A tungsten substitutional on hafnium in orthorhombic HfO2 (hafnium oxide) (Pca2_1, #29) (charge -1, spin 3/2, about C1 symmetry, nucleus: Hf with 7 O at 2.05 to 2.27 Å, 3.4 Å from the atom with the most spin) was studied in DD-PBE0 on HSE06 geometries (remark: the electron may be partly the host's own), where its net spin on the atom (in its Voronoi cell) equals 0.011 electrons.
Within r²SCAN on HSE06 geometries, F on C's site next to Mg on Si's site in 4H-SiC (P63mc) (4H polytype, charge 0, spin 1/2, on the hexagonal site of C and the quasi-cubic site of Si, about C1 symmetry, nucleus: Si with 4 C at 1.86 to 1.89 Å, 2.93 Å from the atom with the most spin) (remark: this charge is never the stable one) is found to have a net spin on the atom (in its Voronoi cell) of 0.018 electrons.